According to r²SCAN+rVV10, the reaction MoCl5 → MoCl4* + Cl* at a full inhibitor layer of bis(dimethylamino)dimethylsilane (bound by SiMe2(NMe2)2 + H* → SiC4H12N* + C2H7N; 2.0 per nm²) on amorphous MoO3 with 4.1 × 10¹⁴ OH/cm² (model of Mo native oxide) (supercell area of 1.46 nm²) (remark: not checked against measurements; a structure isn't fully relaxed; an unconfirmed saddle; one patch of a glass that a learned potential made) has a transition-state energy relative to the adsorbed state of 0.03 eV.